Calculated properties

surface-fluorinated (-111)-oriented monoclinic HfO2 (fluorine areal density 18.3 nm⁻²), C atom (bonded to 3 H and N; one of 8 alike) of intact adsorbed Hf(NMe2)4, at a coverage of 0.76/nm² by r²SCAN ΔSCF on r²SCAN+rVV10 geometries (remark: not checked against measurements; the surface is metastable, as it has a lower form; a bond of the surface opens) => core-level C 1s binding-energy shift relative to C bonded to 3 H and N in gaseous Hf(NMe2)4, a mean over 8 such atoms 1.39 eV, initial-state term of the C 1s BE shift, ref. C bonded to 3 H and N in gaseous Hf(NMe2)4 (average of 8 such atoms) 2.33 eV, ΔEFS for C 1s relative to C bonded to 3 H and N in gaseous Hf(NMe2)4, mean of 8 such atoms -0.94 eV
α-Al2O3 in R-3c, Ta dopant on an Al site, total spin moment of 1 μB in the +1 charge state and 2 μB in the 0 charge state by HSE06 + one-dimensional multiphonon theory (remark: other routes probably dominate; depends on where the coupling is taken; such values missed their lab check badly, and real capture can be far faster) => electron capture cross section by direct multiphonon emission at room temperature for the defect in charge state +1 1.3e-17 cm², electron capture cross section by direct multiphonon emission at 150 K for the defect in charge state +1 1.7e-17 cm², electron capture cross section by direct multiphonon emission at 450 K for the defect in charge state +1 1.7e-17 cm², electron trapping coefficient at room temperature via direct multiphonon emission, trap charge state +1 prior to capture 2.4e-10 cm³/s, Eσ for electron capture near 300 K, initial charge state q = +1 0.01 eV
Si(100)-(2×1), with one H on each dimer atom, band of the C-H stretch of CH bonded to two C and Si (one mode per cell) at the reacting site after the step Si-H* + CoCp2 → Si-C5H5* + CoH(C5H5), 1.2 nm² cell by rev-vdW-DF2 (remark: not checked against measurements; the product may have lower forms) => IR intensity per cell with the field normal to the surface 0.2 km/mol
α-cristobalite SiO2(101) with 4.9 single silanols per nm², Zr atom (in C6H17N3Zr; bonded to 3 N, and to 2 O of the surface) of the adsorbed product of the step O-Zr(NMe2)3* + H → O-Zr(NMe2)2(NMeCH2)* + H2 (earlier: Zr(NMe2)4 binds at O-H and loses NMe2 as HNMe2), coverage 0.61 per nm² by r²SCAN on r²SCAN+rVV10 geometries (remark: the product may have lower forms) => Bader charge on Zr in the ground state 2.40 e, Bader charge of Zr with the core hole (hole charge included) 2.28 e, ground-state spin moment localized on Zr 0.19 μ_B, Zr local spin moment in the core-ionized state 0.60 μ_B, extra electrons in the adsorbate's Bader volumes with the core hole relative to the ground state (overestimate of charge transfer) 0.19